Q: What does PBEsol give for Sr$_2$MgH$_6$ [P$\bar{3}$m1] (ε_[11$\bar{2}$0] = -1%, uniaxial)?
A: The E(ε) − E(0) is 0.395 meV per atom and the σ (uniaxial, tension positive) is -0.953 GPa.

Q: What does SevenNet-l3i5 (machine-learned potential) give for CdMg$_2$ZnS$_4$ [P3m1] (P3m1 atomic arrangement with 30% mixed pairs)?
A: The heat of formation is -1.06 eV per atom.

Task: estimate the PBEsol result for ZnAuSb [P6$_3$mc] (ε$_{biax}$ = +3% in the (0001) plane, all other strains zero) (remark: doubtful).
Answer: E(ε) − E(0) 7.319 meV per atom

Task: estimate the PBEsol result for CuCd2GaS4 [Pmn21].
Answer: heat of formation -0.60 eV per atom

Task: estimate the MACE-MPA-0 (machine-learned potential) result for In$_6$Ga$_2$N [Fm$\bar{3}$m] (remark: without LO-TO splitting).
Answer: highest phonon wavenumber at q = 0 (without LO–TO splitting) 161 cm^-1

Task: estimate the PET-MAD-S 1.6 (machine-learned potential) result for HfTiCu [P4/nmm] ((110) plane strained biaxially by -0.75%).
Answer: E(ε) − E(0) 1.120 meV per atom and half-trace of the in-plane stress tensor (compression negative) -1.403 GPa

Q: What does HSE06 give for Fe$_7$AlN$_2$ [P4/mmm] (with the lattice vectors of Fe$_7$InN$_2$)?
A: The maximum local spin moment is 3.043 μB.

Q: What does r²SCAN give for In$_2$BSbAs$_2$ [Imm2]?
A: The longest center-to-vertex distance in the As coordination polyhedron is 2.604 Å.

Task: estimate the PBEsol result for Al$_2$SnSe [I$\bar{4}$2d] (remark: doubtful).
Answer: hole eff. mass (directional harmonic avg.) 0.479 m_e

Q: What does HSE06 give for TaCo$_2$Ni [I$\bar{4}$m2] (under +1.5% shear between [100] and [001])?
A: The mean density of states in a window of roughly ±0.2 eV centred on E$_F$ is 0.328 states/eV per atom, the spin polarisation of the electronic states near the Fermi level is -16.22 %, the maximum local spin moment is 2.006 μB, the E(ε) − E(0) is 1.168 meV per atom and the shear component of the stress tensor is 1.964 GPa.

Task: estimate the SevenNet-l3i5 (machine-learned potential) result for YRu$_2$NiGa$_4$ [R$\bar{3}$m].
Answer: heat of formation -0.48 eV per atom

Task: estimate the HSE06 result for Z phase (NbCrN).
Answer: heat of formation -0.53 eV per atom

Q: What does PET-MAD-S 1.6 (machine-learned potential) give for LiCuZnHfS$_4$ [P222] (ε_[010] = +1%, uniaxial)?
A: The volume is 20.4 Å³/atom.

Q: What does r²SCAN give for Ag3Cd2BiO6 [C2/m]?
A: The bulk modulus B$_0$ is 103 GPa.

Task: estimate the r²SCAN result for B19 TiAu.
Answer: net magnetic moment μ 0.58 μB per atom

Task: estimate the rigid-ion Morse (force field) result for Mg$_2$ZrGeO$_6$ [R3] (remark: without LO-TO splitting).
Answer: highest phonon wavenumber at q = 0 (without LO–TO splitting) 884 cm^-1